Simulation summary

According to PBEsol, BaNiSe3 in P63/mmc has a volume per atom of 23 Å³/atom. At the PBEsol+D3(BJ) level, Ga4AsPSb2 in #82 (+0.5% uniaxial strain along [100]) shows a calculated E_g of 0.3 eV. At the WC level, AgPt in #129 shows a volume per atom of 16 Å³/atom. According to HISS, rock-salt GaTe (+6.75% shear strain between [001] and [110]) has a lowest ω_opt(Γ) (< 0 if imaginary) of 35.08 cm⁻¹. According to HSE06, ScNiAs in F-43m has a calculated E_g of 0.7 eV. According to r2SCAN+D4, BaAlAs2O8 in #164 has a density of states within about 0.4 eV of the Fermi energy of 0.561 states/eV per atom. At the HSE06 level, 2H-SiC in P63mc (+6.75% shear strain between [11-20] and [1-100]) shows a calculated E_g of 2.7 eV. Experiment gives unstrained SiC (2H, P63mc) a band gap of 3.33 eV (indirect, exciton gap). At the PET-MAD-S 1.6 (machine-learned potential) level, MgAl2O4 spinel in #227 (+1.6% uniaxial strain along [110]) shows a ΔE vs. the undeformed cell of 1.966 meV/atom and a uniaxial stress σ (positive in tension) of 4.214 GPa. According to PBEsol, InGa5P6 in #25 has a static dielectric constant ε_0 of 13. At the vdW-DF3-opt2 level, ScS2 in #12 shows a calculated E_g of 1.4 eV. At the PET-OMat-S (machine-learned potential) level, ScSe2 in P-1 shows a volume per atom of 25 Å³/atom. According to r2SCAN-L, L12 Ni3Ge (+0.8% uniaxial strain along [111]) has a volume per atom of 11 Å³/atom.